Computed values

low-density a-InGaZnO4 (ρ = 5.24 g/cm³), O atom (bonded to 2 In and 1 Ga at 1.89 to 2.18 Å), defect-free, quenched sample 3 by r2SCAN (remark: such values missed their lab check; a learned potential made the glass) -> ¹⁷O C_Q 4.74 MHz, quadrupolar asymmetry 0.47